{"compound": "wurtzite GaN with Ca on 8.33% of the cation sites and Si on 8.33% of the cation sites", "system": "(0001) film at 0% biaxial strain, one quasi-random Ga40Ca4Si4N48 cell", "method": "PBEsol", "remark": "not checked against measurements", "unit-cell edge length a [angstrom]": 3.206, "c-axis lattice parameter [angstrom]": 5.219}
{"compound": "bare (001)-oriented monoclinic WO₃ surface", "system": "ordered monolayer of the phosphonic acid C6H6F9O3P (R-PO(OH)2 → RPO3H* + H*, R = 1H,1H,2H,2H-perfluorohexyl, H* on a surface anion)", "method": "optB88-vdW on rev-vdW-DF2 geometries", "remark": "this kind of calculation missed its lab check; at one density or more, protons moved, so the layer isn't quite the equation's product", "grafting density that minimizes the energy per molecule (candidates 1.84 and 3.69) [molecules/nm²]": 1.84}
{"compound": "bare WC(0001), ending in W", "system": "ordered monolayer of the carboxylic acid C13H26O2 (R-COOH → RCOO* + ½ H2, R = dodecyl), areal density 3.9 nm⁻², 2-molecule supercell", "method": "rev-vdW-DF2", "remark": "this kind of calculation missed its lab check; a carboxylate has bent over, and binds through its carbon too", "ML thickness (top atom of uncoated substrate to top atom of film, leaving out H) [angstrom]": 12.9}
{"compound": "bare W(110)", "system": "band of the C-O stretch of O bonded to C and two W (the lower in wavenumber of 2 such; one mode per cell) at the reacting site after the step Mo(CO)6 → Mo(CO)5* + CO*, 1.1 nm² cell", "method": "PBEsol", "remark": "such values missed their lab check in r2SCAN+rVV10; the product may have lower forms", "harmonic frequency [cm⁻¹]": 998}